Task: estimate the GW (G0W0 from LDA) result for tetragonal Cd2STe in P-4m2.
Answer: calculated minimum direct energy gap 1.158 eV

Q: What does DFT (r2SCAN) give for tetragonal RuNi in P4/mmm?
A: The volume is 12 Å3/atom.

Task: estimate the PBE+D3(BJ) result for monoclinic WMoO4 in Cm (at 3 gigapascals).
Answer: hole effective mass m_h* harmonically averaged over directions 0.433 m_0

Task: estimate the DFT (PBE) result for Li6SiWTe8 in P-42m (-1.6% biaxial strain in the (001) plane).
Answer: volume 36 Å3/atom